Computed values

crystal  system  method  remark  length of the new Ge-O bond in the product [Å]  length of the new H-Hf bond in the product [Å]
amorphous HfO2 with 6.7 OH per nm²  reaction Ge2H6 → GeH2(GeH3)* + H*, 1.19 nm² cell  r2SCAN+rVV10  one patch of a glass that a learned potential made; other bonds change too; the product is barely a minimum  1.88  1.95